First-principles data

LiBeN (P-6m2) by r2SCAN+rVV10 → shear modulus 38 GPa, Young's modulus 97 GPa
Re2YB6 (Immm, no. 71) by PBE → shear modulus 146 GPa, Young's modulus 369 GPa
BaSiB2O6 (P1) by r²SCAN → shear modulus 46 GPa, Young's modulus 116 GPa
NaHSe (P3_112, no. 151) by r²SCAN → shear modulus 5.8 GPa, Young's modulus 16 GPa
NaOH (I4/m) by PBE → shear modulus 5.5 GPa, Young's modulus 15 GPa
Ir4ScGd (F-43m, no. 216) by r²SCAN → shear modulus 87 GPa, Young's modulus 230 GPa
RhAuBi4 (Cm) by r²SCAN → shear modulus 18 GPa, Young's modulus 48 GPa
Ga2CoLi (Fm-3m, no. 225) by r²SCAN → shear modulus 58.4 GPa, Young's modulus 151 GPa
ZnCN2 (P3_121, no. 152) by r2SCAN+rVV10 → shear modulus 22 GPa, Young's modulus 61 GPa
ZnPt2Ni (P4/mmm, no. 123) by r²SCAN → shear modulus 77.7 GPa, Young's modulus 208 GPa
Tl2HgGeSe4 (I-42m) by r2SCAN+rVV10 → shear modulus 13 GPa, Young's modulus 35 GPa
trirutile-type Fe2LiF6 by r²SCAN → shear modulus 40 GPa, Young's modulus 104 GPa
Be3CoTi (P4/mmm, no. 123) by r²SCAN → shear modulus 109 GPa, Young's modulus 262 GPa
CsVS2O8 (P-3, no. 147) by r2SCAN+U → shear modulus 23 GPa, Young's modulus 55 GPa
Zn2Ni3Lu (P6/mmm, no. 191) by r²SCAN → shear modulus 62 GPa, Young's modulus 161 GPa
Rb2AgVS4 (Fddd) by r2SCAN+rVV10 → shear modulus 10 GPa, Young's modulus 25 GPa
Mn2Ni2Ga (R-3m) by r²SCAN → shear modulus 62 GPa, Young's modulus 162 GPa
PdBa2O2F2 (I4/mmm, no. 139) by r²SCAN → shear modulus 40 GPa, Young's modulus 104 GPa
CrW5P2 (P-4m2, no. 115) by r²SCAN → shear modulus 101 GPa, Young's modulus 268 GPa
MoMgBa2O6 (Fm-3m, no. 225) by r2SCAN+U → shear modulus 82 GPa, Young's modulus 204 GPa
SnTl2Cl6 (Fm-3m, no. 225) by r2SCAN+rVV10 → shear modulus 12 GPa, Young's modulus 30 GPa
Sm3NiAl3Ge2 (P-62m) by r²SCAN → shear modulus 56.4 GPa, Young's modulus 140 GPa
Pd8Na (I4/mmm, no. 139) by r²SCAN → shear modulus 51 GPa, Young's modulus 138 GPa
Sr2HgPb (Fm-3m) by r2SCAN+rVV10 → shear modulus 26 GPa, Young's modulus 62 GPa
Cd4RbAs3 (P4/mmm, no. 123) by r2SCAN+rVV10 → shear modulus 15.4 GPa, Young's modulus 39.9 GPa
HoSF (P4/nmm) by PBE → shear modulus 56 GPa, Young's modulus 144 GPa
TiKS2 (P6_3/mmc, no. 194) by r²SCAN → shear modulus 38 GPa, Young's modulus 93 GPa
Cr2Be3Si (P63/mmc), no spin by r²SCAN → shear modulus 165 GPa, Young's modulus 391 GPa
Pt17Gd2 (R-3m, no. 166) by PBE → shear modulus 36 GPa, Young's modulus 103 GPa
Si16Sb8As30Te9 (P-3), no spin by r2SCAN+rVV10 → shear modulus 15.1 GPa, Young's modulus 39 GPa
ordered Sr0.5Ca0.5ZnPb (P3m1, no. 156) by r²SCAN → shear modulus 28 GPa, Young's modulus 69 GPa
Ca2PbS3 (P-3m1) by r²SCAN → shear modulus 38 GPa, Young's modulus 94 GPa